Relaxed structures from a DFT study of the etch step *OH + *OH → *O + H2O(g) (H2O forming from OH and a neighbouring OH; once the site has reacted with 2 HCl) on bare NiO(100)

They can include metastable forms and reference structures, such as a clean host or a free molecule. Learned potentials proposed many of the starting structures, and made any amorphous part.

A slab (Cl2H2Ni48O48), relaxed in r2SCAN+rVV10 with the first 32 atoms held:
100
Lattice="11.7369 0 0 0 11.7369 0 0 0 20" pbc="T T F"
O 1.479 1.464 6
O 4.413 1.464 6
O 7.348 1.464 6
O 10.282 1.464 6
Ni 0.016 2.931 6.016
Ni 2.951 2.931 6.016
Ni 5.885 2.931 6.016
Ni 8.819 2.931 6.016
O 1.479 4.398 6
O 4.413 4.398 6
O 7.348 4.398 6
O 10.282 4.398 6
Ni 0.016 5.865 6.016
Ni 2.951 5.865 6.016
Ni 5.885 5.865 6.016
Ni 8.819 5.865 6.016
O 1.479 7.332 6
O 4.413 7.332 6
O 7.348 7.332 6
O 10.282 7.332 6
Ni 0.016 8.799 6.016
Ni 2.951 8.799 6.016
Ni 5.885 8.799 6.016
Ni 8.819 8.799 6.016
O 1.479 10.266 6
O 4.413 10.266 6
O 7.348 10.266 6
O 10.282 10.266 6
Ni 0.016 11.733 6.016
Ni 2.951 11.733 6.016
Ni 5.885 11.733 6.016
Ni 8.819 11.733 6.016
O 5.868 0.001 8.05
Ni 1.445 1.475 8.044
Ni 10.261 1.472 8.048
O 2.94 5.861 8.05
O 5.871 5.86 8.05
O 8.797 5.87 8.049
Ni 1.477 10.253 8.045
O 8.798 11.728 8.05
O 2.891 0.004 8.098
Ni 4.405 1.463 8.058
Ni 7.336 1.467 8.054
O 0.003 2.916 8.09
O 2.918 2.903 8.07
O 5.863 2.931 8.053
O 8.795 2.933 8.053
Ni 1.46 4.397 8.059
Ni 4.402 4.401 8.052
Ni 7.337 4.399 8.055
Ni 10.268 4.399 8.054
O 11.727 5.868 8.05
Ni 1.472 7.332 8.057
Ni 4.401 7.331 8.056
Ni 7.333 7.331 8.055
Ni 10.267 7.329 8.053
O 0.01 8.827 8.067
O 2.92 8.812 8.088
O 5.871 8.796 8.054
O 8.803 8.799 8.053
Ni 4.403 10.257 8.05
Ni 7.332 10.263 8.054
Ni 10.26 10.266 8.057
O 0.037 11.726 8.093
Ni 11.583 0.016 10.129
O 4.42 1.479 10.112
O 7.324 1.471 10.109
O 10.212 1.452 10.059
Ni 5.873 2.937 10.102
Ni 8.782 2.94 10.107
Ni 2.974 2.99 10.11
O 1.484 4.41 10.075
O 4.404 4.403 10.101
O 7.321 4.397 10.11
O 10.214 4.44 10.082
Ni 2.915 5.873 10.101
Ni 5.865 5.859 10.101
Ni 8.773 5.869 10.101
Ni 11.723 5.859 10.104
O 1.423 7.321 10.072
O 4.431 7.29 10.084
O 7.322 7.332 10.11
O 10.239 7.326 10.103
Ni 11.665 8.739 10.104
Ni 5.859 8.789 10.108
Ni 8.766 8.792 10.102
O 4.433 10.278 10.062
O 7.321 10.259 10.11
O 10.224 10.25 10.109
Ni 3.059 11.712 10.144
Ni 5.883 11.733 10.097
Ni 8.757 11.735 10.097
Ni 11.642 3.017 10.249
O 1.592 1.381 10.317
Ni 3.008 8.714 10.25
O 1.317 10.35 10.312
H 1.331 1.609 11.261
H 1.573 10.119 11.255
Cl 0.177 2.646 12.487
Cl 2.734 9.097 12.486

A slab (Cl2Ni48O47), relaxed in r2SCAN+rVV10 with the first 32 atoms held:
97
Lattice="11.7369 0 0 0 11.7369 0 0 0 20" pbc="T T F"
O 1.479 1.464 6
O 4.413 1.464 6
O 7.348 1.464 6
O 10.282 1.464 6
Ni 0.016 2.931 6.016
Ni 2.951 2.931 6.016
Ni 5.885 2.931 6.016
Ni 8.819 2.931 6.016
O 1.479 4.398 6
O 4.413 4.398 6
O 7.348 4.398 6
O 10.282 4.398 6
Ni 0.016 5.865 6.016
Ni 2.951 5.865 6.016
Ni 5.885 5.865 6.016
Ni 8.819 5.865 6.016
O 1.479 7.332 6
O 4.413 7.332 6
O 7.348 7.332 6
O 10.282 7.332 6
Ni 0.016 8.799 6.016
Ni 2.951 8.799 6.016
Ni 5.885 8.799 6.016
Ni 8.819 8.799 6.016
O 1.479 10.266 6
O 4.413 10.266 6
O 7.348 10.266 6
O 10.282 10.266 6
Ni 0.016 11.733 6.016
Ni 2.951 11.733 6.016
Ni 5.885 11.733 6.016
Ni 8.819 11.733 6.016
Ni 1.44 1.476 8.017
Ni 10.261 1.48 8.047
Ni 10.266 4.39 8.023
O 0.01 5.879 8.045
O 8.789 5.882 8.043
Ni 4.405 10.264 8.049
Ni 10.26 10.263 8.046
O 8.793 11.719 8.049
O 0.033 0.009 8.079
O 2.901 0.03 8.099
Ni 4.401 1.468 8.069
Ni 7.344 1.472 8.064
O 0.028 2.901 8.084
O 2.901 2.903 8.103
O 5.857 2.932 8.058
O 8.781 2.931 8.069
Ni 1.441 4.386 8.095
Ni 4.402 4.402 8.051
Ni 7.345 4.394 8.065
O 2.932 5.859 8.06
O 5.863 5.865 8.055
Ni 1.468 7.331 8.053
Ni 4.4 7.328 8.058
Ni 7.331 7.332 8.052
Ni 10.266 7.331 8.054
O -0.001 8.805 8.054
O 2.938 8.803 8.056
O 5.862 8.8 8.055
O 8.797 8.8 8.051
Ni 1.468 10.262 8.063
Ni 7.331 10.265 8.055
O 5.858 11.733 8.058
O 10.247 1.385 10.02
O 10.237 4.507 9.971
Ni 5.876 0.003 10.104
Ni 8.762 0.001 10.096
O 4.389 1.465 10.12
O 7.313 1.459 10.118
Ni 5.888 2.934 10.105
Ni 2.99 3.028 10.145
O 4.409 4.415 10.1
O 7.311 4.412 10.115
Ni 2.909 5.881 10.107
Ni 5.863 5.869 10.103
Ni 8.772 5.875 10.094
Ni 11.718 5.883 10.088
O 1.453 7.343 10.113
O 4.39 7.331 10.116
O 7.315 7.337 10.112
O 10.249 7.348 10.106
Ni 2.917 8.779 10.098
Ni 5.859 8.789 10.1
Ni 8.772 8.79 10.097
Ni 11.715 8.779 10.097
O 4.407 10.246 10.101
O 10.235 10.232 10.093
O 1.461 10.261 10.113
O 7.316 10.259 10.115
Ni 11.627 11.644 10.112
Ni 3.009 11.653 10.136
O 1.465 4.422 10.151
Ni 8.82 2.943 10.26
Ni 11.438 3.026 10.452
Cl 1.439 1.466 11.142
Cl 10.004 3.029 12.394

A slab (Cl2Ni48O47), relaxed in r2SCAN+rVV10 with the first 32 atoms held:
97
Lattice="11.7369 0 0 0 11.7369 0 0 0 20" pbc="T T F"
O 1.479 1.464 6
O 4.413 1.464 6
O 7.348 1.464 6
O 10.282 1.464 6
Ni 0.016 2.931 6.016
Ni 2.951 2.931 6.016
Ni 5.885 2.931 6.016
Ni 8.819 2.931 6.016
O 1.479 4.398 6
O 4.413 4.398 6
O 7.348 4.398 6
O 10.282 4.398 6
Ni 0.016 5.865 6.016
Ni 2.951 5.865 6.016
Ni 5.885 5.865 6.016
Ni 8.819 5.865 6.016
O 1.479 7.332 6
O 4.413 7.332 6
O 7.348 7.332 6
O 10.282 7.332 6
Ni 0.016 8.799 6.016
Ni 2.951 8.799 6.016
Ni 5.885 8.799 6.016
Ni 8.819 8.799 6.016
O 1.479 10.266 6
O 4.413 10.266 6
O 7.348 10.266 6
O 10.282 10.266 6
Ni 0.016 11.733 6.016
Ni 2.951 11.733 6.016
Ni 5.885 11.733 6.016
Ni 8.819 11.733 6.016
O 5.871 0.01 8.05
Ni 4.405 1.468 8.044
O 2.918 5.848 8.043
O 5.876 5.85 8.045
Ni 4.394 7.34 8.024
Ni 1.471 10.254 8.022
Ni 4.397 10.252 8.05
Ni 1.461 1.467 8.063
Ni 7.335 1.465 8.055
Ni 10.26 1.465 8.05
O 2.93 2.926 8.053
O 5.869 2.93 8.052
O 8.804 2.93 8.055
O 11.727 2.925 8.057
Ni 1.461 4.398 8.052
Ni 4.401 4.4 8.053
Ni 7.336 4.398 8.052
Ni 10.267 4.402 8.058
O 8.802 5.865 8.055
O 11.732 5.87 8.059
Ni 1.486 7.341 8.091
Ni 7.32 7.337 8.068
Ni 10.263 7.328 8.052
O 0.022 8.826 8.098
O 2.889 8.828 8.087
O 5.874 8.799 8.07
O 8.805 8.797 8.059
Ni 7.32 10.257 8.067
Ni 10.258 10.262 8.065
O 0.023 11.701 8.095
O 2.891 11.721 8.081
O 8.804 11.734 8.058
O 4.404 7.22 9.97
O 4.393 10.35 10.022
Ni 3.008 0.086 10.119
Ni 11.625 0.076 10.128
O 1.442 1.469 10.113
O 4.404 1.498 10.091
O 7.322 1.472 10.115
O 10.232 1.485 10.103
Ni 5.858 2.94 10.097
Ni 8.772 2.94 10.1
Ni 2.916 2.952 10.096
Ni 11.714 2.951 10.1
O 1.448 4.387 10.113
O 4.39 4.381 10.105
O 7.324 4.392 10.112
O 10.248 4.398 10.117
Ni 11.724 5.848 10.108
Ni 2.914 5.851 10.087
Ni 5.861 5.851 10.096
Ni 8.77 5.86 10.102
O 1.438 7.307 10.141
O 7.328 7.318 10.119
O 10.23 7.314 10.101
Ni 11.645 8.702 10.137
Ni 8.747 8.796 10.103
O 7.326 10.272 10.121
O 10.248 10.265 10.114
Ni 5.871 11.732 10.097
Ni 8.757 11.728 10.102
Ni 5.829 8.787 10.263
Ni 3.21 8.707 10.438
Cl 1.459 10.259 11.131
Cl 4.647 8.704 12.39
